DFT results

compound; symmetry; case; functional; surface energy [J/m^2]
TaPd3(10-11) slab; P63/mmc; d_slab = 13.2 Å; r²SCAN+SOC; 2.1
Hf4CuZn(110) slab; P4/mmm; d_slab = 8.9 Å; DFT-r2SCAN; 2.1